Computed values

[r²SCAN+rVV10 with HSE06 band edges] WSSe monolayer (Se side down) contacted by In(101) (remark: this method failed a lab check: a barrier's change between two contacts, against spectra): electron barrier = 0.677 eV, hole barrier = 1.253 eV